crystal	functional	remark	result
bilayer with In2Se3-oct on top of BiOI	r²SCAN+rVV10	-	binding energy 11.7 meV/Å²; spacing 3.62 Å; interface dipole 0.100 eV
PdS2 on MoTeS	r²SCAN+rVV10	-	binding energy 16.9 meV/Å²; spacing 3.19 Å; interface dipole -0.114 eV
bilayer with WTeS on top of Mo₀.₂₅W₀.₇₅Se₂	r²SCAN+rVV10	-	binding energy 17.6 meV/Å²; spacing 3.45 Å; interface dipole 0.0461 eV
bilayer with Bi₂Se₃ on top of WSi₂N₄	r²SCAN+rVV10	-	binding energy 16.1 meV/Å²; spacing 3.39 Å; interface dipole 0.123 eV
bilayer with PdSe₂ on top of MoSe₂	r²SCAN+rVV10	-	binding energy 16.1 meV/Å²; spacing 3.35 Å; interface dipole 0.0290 eV
bilayer with MgAl₂S₄ on top of In2Se3-oct	r²SCAN+rVV10	unreliable, as it has next to no gap	binding energy 12.2 meV/Å²; spacing 3.57 Å; interface dipole -0.484 eV
bilayer with TeO₂ on top of MoO₃	r²SCAN+rVV10	unreliable, as it has next to no gap	binding energy 11.5 meV/Å²; spacing 2.64 Å
bilayer with WSeTe on top of MoSe₂	r²SCAN+rVV10	-	binding energy 17.8 meV/Å²; spacing 3.73 Å; interface dipole -0.123 eV
bilayer with TeO₂ on top of HfNCl	r²SCAN+rVV10	-	binding energy 13.8 meV/Å²; spacing 3.03 Å; interface dipole 0.0447 eV
bilayer with ZrS₂ on top of MoS₂	r²SCAN+rVV10	-	binding energy 15.6 meV/Å²; spacing 3.31 Å; interface dipole 0.0391 eV
bilayer with WSSe on top of MoSSe	r²SCAN+rVV10	-	binding energy 17.8 meV/Å²; spacing 3.58 Å; interface dipole -0.0220 eV
HfS2 on ZrSe2	r²SCAN+rVV10	-	binding energy 13.7 meV/Å²; spacing 3.36 Å; interface dipole -0.00119 eV
bilayer with MoTeS on top of PtTeSe	r²SCAN+rVV10	-	binding energy 16.5 meV/Å²; spacing 3.27 Å; interface dipole 0.0378 eV
bilayer with MoS₂ on top of WS₂	r²SCAN+rVV10	-	binding energy 17.9 meV/Å²; spacing 3.40 Å; interface dipole 0.0216 eV
bilayer with TiNBr on top of WSeS	r²SCAN+rVV10	-	binding energy 13.6 meV/Å²; spacing 3.45 Å; interface dipole -0.0437 eV
HfSeS on MoS2	r²SCAN+rVV10	-	binding energy 15.6 meV/Å²; spacing 3.37 Å; interface dipole 0.00660 eV